Simulation summary

1. CoF₆Sr in R3̄m, rhombohedral: DFT-PBEsol (remark: doubtful; without LO-TO splitting) highest zone-center phonon frequency 614 cm-1
2. Ni₂PdPt in P4/mmm, tetragonal: DFT-PBEsol (remark: without LO-TO splitting) highest zone-center phonon frequency 254 cm-1